First-principles data

* GePtO4 (space group Cmmm): r2SCAN meta-GGA atomic volume 10.2 Å³/atom
* Al1 Na1 Se3 Sn1 Te1 (space group P1, No. 1): AM05 atomic volume 31.7 Å³/atom
* Al3 Ba1 Mg1 (space group I-4m2, No. 119), uniaxial [100] strain of +2%, laterally clamped: HSE06 hybrid DFT calculated bandgap 0.00 eV
* CsLiCdF6 (space group P312): PET-MAD-S 1.6 (machine-learned potential) atomic volume 18.2 Å³/atom
* Bi2 Na1 O6 Sc1 (space group R3, No. 146), biaxially strained by -1.5% in the (0001) plane: HSE06 hybrid DFT calculated bandgap 1.88 eV
* Ca1 O6 Sc2 Ti1 (space group R-3, No. 148): GGA-PBEsol E_f -3.36 eV atom⁻¹
* Ge2 Mo2 Nb1 Zr1 (space group P4mm, No. 99): GGA-PBEsol (remark: without LO-TO splitting) highest optical phonon frequency at Γ 270 cm⁻¹
* CsRbAg2S2 (space group P4mm): PBEsol+D4 E_f -0.64 eV atom⁻¹
* B2 CoGa (space group Pm-3m), +3% biaxial strain in the (111) plane, other dimensions held: MACE-MPA-0 (machine-learned potential) total energy per atom referenced to zero strain 25.01 meV/atom, ⟨σ∥⟩ (tension positive) 10.13 GPa
* Al1 Nb2 Zr1 (space group P4/mmm, No. 123): MS0 mean density of states in a window of roughly ±0.2 eV centred on EF 0.991 states/eV per atom
* C2H3AgClN (space group P21/m, No. 11), at 1.5 GPa: HSE06+D3(BJ) (remark: without LO-TO splitting) highest optical phonon frequency at Γ 3157 cm⁻¹
* Cu1 V7 (space group Im-3m, No. 229): r2SCAN+SOC atomic volume 13.0 Å³/atom